Computed values

DFT (r2SCAN) run on HfGe in Fm-3m finished: mean coefficient of linear thermal expansion at 1000 K = 8.1 10⁻⁶/K, mean coefficient of linear thermal expansion at 1300 K = 8.1 10⁻⁶/K
DFT (r2SCAN) run on ZnGeN2 in I-42d finished: mean coefficient of linear thermal expansion at 1000 K = 6.6 10⁻⁶/K, mean coefficient of linear thermal expansion at 1300 K = 6.7 10⁻⁶/K
DFT (r2SCAN) run on Ga3 Ta5 in I4/mcm finished: mean coefficient of linear thermal expansion at 1000 K = 7.9 10⁻⁶/K, mean coefficient of linear thermal expansion at 1300 K = 8.0 10⁻⁶/K
DFT (r2SCAN) run on Hf1 N2 Ti1 in P4/mmm finished: mean coefficient of linear thermal expansion at 100 K = 3.1 10⁻⁶/K, mean coefficient of linear thermal expansion at 200 K = 5.7 10⁻⁶/K, mean coefficient of linear thermal expansion at room temperature = 7.0 10⁻⁶/K, mean coefficient of linear thermal expansion at 400 K = 7.8 10⁻⁶/K, mean coefficient of linear thermal expansion at 500 K = 8.2 10⁻⁶/K, mean coefficient of linear thermal expansion at 700 K = 8.6 10⁻⁶/K
DFT (r2SCAN) run on chalcopyrite AgGaSe2 finished: mean coefficient of linear thermal expansion at 1000 K = 7.5 10⁻⁶/K, mean coefficient of linear thermal expansion at 1300 K = 7.5 10⁻⁶/K
DFT (r2SCAN) run on FeB-type YPt finished: mean coefficient of linear thermal expansion at 100 K = 7.9 10⁻⁶/K, mean coefficient of linear thermal expansion at 200 K = 9.6 10⁻⁶/K, mean coefficient of linear thermal expansion at room temperature = 10.0 10⁻⁶/K, mean coefficient of linear thermal expansion at 400 K = 10.1 10⁻⁶/K, mean coefficient of linear thermal expansion at 500 K = 10.2 10⁻⁶/K, mean coefficient of linear thermal expansion at 700 K = 10.4 10⁻⁶/K
DFT (r2SCAN) run on IrAl3 in P63/mmc finished: mean coefficient of linear thermal expansion at 100 K = 4.5 10⁻⁶/K, mean coefficient of linear thermal expansion at 200 K = 7.4 10⁻⁶/K, mean coefficient of linear thermal expansion at room temperature = 8.5 10⁻⁶/K, mean coefficient of linear thermal expansion at 400 K = 9.0 10⁻⁶/K, mean coefficient of linear thermal expansion at 500 K = 9.2 10⁻⁶/K, mean coefficient of linear thermal expansion at 700 K = 9.4 10⁻⁶/K
DFT (r2SCAN) run on alumotantite (AlTaO4) finished: mean coefficient of linear thermal expansion at 1000 K = 6.6 10⁻⁶/K, mean coefficient of linear thermal expansion at 1300 K = 6.7 10⁻⁶/K
DFT (r2SCAN) run on zinc-blende GaAs finished: mean coefficient of linear thermal expansion at 1000 K = 7.1 10⁻⁶/K, mean coefficient of linear thermal expansion at 1300 K = 7.1 10⁻⁶/K
DFT (r2SCAN) run on AlB2-type MgB2 finished: mean coefficient of linear thermal expansion at 1000 K = 12.5 10⁻⁶/K
DFT (r2SCAN) run on Ru3 Ta1 in P-6m2 finished: mean coefficient of linear thermal expansion at 100 K = 4.2 10⁻⁶/K, mean coefficient of linear thermal expansion at 200 K = 5.9 10⁻⁶/K, mean coefficient of linear thermal expansion at room temperature = 6.3 10⁻⁶/K, mean coefficient of linear thermal expansion at 400 K = 6.5 10⁻⁶/K, mean coefficient of linear thermal expansion at 500 K = 6.6 10⁻⁶/K, mean coefficient of linear thermal expansion at 700 K = 6.7 10⁻⁶/K
DFT (r2SCAN) run on B4 Cr1 in Pnnm finished: mean coefficient of linear thermal expansion at 1000 K = 8.7 10⁻⁶/K, mean coefficient of linear thermal expansion at 1300 K = 9.0 10⁻⁶/K